DFT results

Task: estimate the MACE-MPA-0 (machine-learned potential) result for ordered Mg0.5Zn0.5Y (P4/mmm) (remark: without LO-TO splitting).
Answer: top zone-centre optical mode 201 cm⁻¹

Q: What does r²SCAN give for GaAl2B2P5 (R3m) (lattice fixed to that of GaAl2B2As5) (remark: without LO-TO splitting)?
A: The top zone-centre optical mode is 690 cm⁻¹.

Task: estimate the LDA result for dimagnesium tricarbide (C2/m) (under biaxial strain of +1.5% in the (100) plane) (remark: without LO-TO splitting).
Answer: top zone-centre optical mode 1747 cm⁻¹

Q: What does EAM (force field) give for L10 AuCu (P4/mmm) (uniaxial [100] strain of +1%) (remark: without LO-TO splitting)?
A: The top zone-centre optical mode is 214 cm⁻¹.

Q: What does SevenNet-0 (machine-learned potential) give for ZrTaFe2 (P4/mmm) (remark: without LO-TO splitting)?
A: The top zone-centre optical mode is 186 cm⁻¹.

Task: estimate the rVV10 result for Mo2WSe6 (Cm) (under 1.5 GPa) (remark: without LO-TO splitting).
Answer: top zone-centre optical mode 324 cm⁻¹

Task: estimate the MACE-MPA-0 (machine-learned potential) result for LaNiPdAs2 (I-4m2) (under biaxial strain of +1% in the (110) plane) (remark: without LO-TO splitting).
Answer: top zone-centre optical mode 209 cm⁻¹

Q: What does PBEsol give for MgY2HfO6 (R-3) (remark: without LO-TO splitting)?
A: The top zone-centre optical mode is 682 cm⁻¹.

Task: estimate the PBEsol result for NbNi2 (Cmcm) ((001) in-plane biaxial strain of +1.6%, no out-of-plane cell relaxation) (remark: without LO-TO splitting).
Answer: top zone-centre optical mode 230 cm⁻¹

Q: What does LDA give for D022 TiAl3 (I4/mmm) (remark: without LO-TO splitting)?
A: The top zone-centre optical mode is 357 cm⁻¹.

Task: estimate the PET-OMat-S (machine-learned potential) result for c-trizirconium tetranitride (under biaxial strain of -1% in the (001) plane) (remark: without LO-TO splitting).
Answer: top zone-centre optical mode 642 cm⁻¹

Task: estimate the r²SCAN result for NiHfN2 (I41/amd) (remark: not the ground state; doubtful; without LO-TO splitting).
Answer: top zone-centre optical mode 610 cm⁻¹

Task: estimate the r2SCAN+D3(BJ)-ATM result for Ba3Sc2Cu2O5S2 (I4/mmm) (uniaxial [001] strain of -0.75%) (remark: without LO-TO splitting).
Answer: top zone-centre optical mode 726 cm⁻¹

Q: What does r²SCAN give for PdInNiSn2 (P3m1) (lattice fixed to that of PdAuNiSn2) (remark: without LO-TO splitting)?
A: The top zone-centre optical mode is 188 cm⁻¹.

Q: What does r²SCAN give for Ag2CdSiO4 (I-42m) (lattice fixed to that of Ag2ZnSiO4) (remark: without LO-TO splitting)?
A: The top zone-centre optical mode is 980 cm⁻¹.

Task: estimate the B1WC result for potassium diiodoaurate(I) (C2/m) (remark: without LO-TO splitting).
Answer: top zone-centre optical mode 205 cm⁻¹